Calculated properties

formula; case; theory; remark; O 1s binding energy shift in the initial-state approximation, relative to the O mean in the pristine film [eV]; defect-induced initial-state shift in the O 1s binding energy of the same atom [eV]
low-density amorphous InGaZnO4 (5.24 g/cm³); "O atom (bonded to 1 In, 1 Ga and 1 Zn; 3.04 Å from the defect) at an O vacancy (charge 0; the missing O was bonded to 2 Ga and 2 Zn; nearest metals Ga at 1.5 Å, Ga at 1.6 Å, Zn at 2.5 Å, Zn at 3.3 Å and Zn at 3.6 Å)"; r2SCAN meta-GGA; "not checked against measurements; a learned potential made the glass; with the core hole its sign may differ"; -0.13; -0.39